Simulation summary

When CaRhBi(201) surface [Pnma] is calculated with r2SCAN+rVV10, the work function Φ is 3.42 eV.
We ran r2SCAN meta-GGA on LiSr$_2$Fe$_2$N$_3$(111) surface [C2/c] and found that its work function Φ is 2.25 eV.
We ran r2SCAN meta-GGA on K$_2$SnBi(100) surface [Pbcm] and found that its work function Φ is 1.40 eV.
When the (131) surface of Ti5VC6 [C2/m] is calculated with r2SCAN meta-GGA, the work function Φ is 4.29 eV.
When the (130) surface of SrIr4B4 [P42/n] is calculated with r2SCAN meta-GGA, the work function Φ is 4.32 eV.
We ran r2SCAN meta-GGA on Ti$_6$CN$_2$(211) surface [P4$_2$/mnm] and found that its work function Φ is 3.41 eV.
We ran r2SCAN meta-GGA on α-titanium(11-22) surface and found that its work function Φ is 3.68 eV. Experimentally, Ti (P63/mmc) has a work function of 4.3 eV (approximate value).
When NbW$_5$(100) surface [Cmmm] is calculated with r2SCAN+rVV10, the work function Φ is 4.85 eV.
We ran r2SCAN meta-GGA on Hf$_2$NbIn(010) surface [Cmcm] and found that its work function Φ is 4.59 eV.
When Sc$_5$Se$_4$S(10-17) surface [R-3m] is calculated with r2SCAN meta-GGA, the work function Φ is 3.09 eV.
We ran r2SCAN+rVV10 on La$_3$Sb$_2$S(01-13) surface [P-3m1] and found that its work function Φ is 3.06 eV.
We ran r2SCAN meta-GGA on Pd$_4$Au$_3$(015) surface [Immm] and found that its work function Φ is 5.17 eV.